DFT results

| crystal | symmetry | functional | bulk modulus K [GPa] |
|---|---|---|---|
| Cu1 K2 Li1 O4 Pb1 | No. 8 | MACE-MPA-0 (machine-learned potential) | 48 |